DFT results

When an O atom (bonded to 1 In, 1 Ga and 1 Zn; 3.38 Å from the defect) at interstitial H (charge -1; as H on metal; nearest metals In at 1.9 Å, In at 2.1 Å, Ga at 3.1 Å, Zn at 3.3 Å and Zn at 3.5 Å) in a-InGaZnO4 at a low density of 5.24 g/cm³ is calculated with r²SCAN (remark: not checked against measurements; a learned potential made the glass; usually not the lowest form at this charge; without the cell's charged background, about 0.2 eV higher per unit of positive charge; with the core hole its sign may differ), the initial-state oxygen 1s core-electron binding energy minus its mean value in the film without defects is -0.14 eV and the O 1s binding energy shift in the initial-state approximation, relative to the same atom without the defect is 0.09 eV. When the reaction O-[C4H12NSi]* + Hf(OiPr)4 → O-Hf(OiPr)3* + [C4H12NSi]OiPr (Hf(OiPr)4 = tetraisopropoxohafnium) at a full inhibitor layer of bis(dimethylamino)dimethylsilane (bound by SiMe2(NMe2)2 + H* → SiC4H12N* + C2H7N; 2.1 per nm²), less one molecule per cell, on a-SiO2 with an OH site density of 4.1 sites/nm² (slab cell with a surface area of 1.45 nm²) is calculated with optB88-vdW//r2SCAN+rVV10 (remark: not checked against measurements; an unconfirmed saddle; crowded by its periodic images; one patch of a glass that a learned potential made; the reference layer relaxed to a lower form; the slab has a lower form), the activation barrier relative to the adsorbed state is 1.72 eV. We ran r2SCAN+rVV10 on an m-HfO2 (001) slab in vacuum (P21/c, 6 cation layers) (adsorbate-free (1 × 2) surface unit cell) (remark: not checked against measurements) and found that its effective coordination number (ECoN) of cation layer 1, counted from the surface (average of the two surfaces) is 4.9, its effective coordination number (ECoN) of cation layer 2, counted from the surface (average of the two surfaces) is 6.5 and its effective coordination number (ECoN) of cation layer 3, counted from the surface (average of the two surfaces) is 6.7. We ran optB88-vdW//rev-vdW-DF2 on SiH3 adsorbed on Ru(0001) precovered with 5.9 O per nm² (1.02 nm² cell) (remark: the same calculation in rev-vdW-DF2 missed its lab check on clean surfaces) and found that its E_form using SiH4 gas and H2 gas as references is -1.78 eV and its adsorption energy relative to that on the clean surface (positive = destabilized) is 0.59 eV.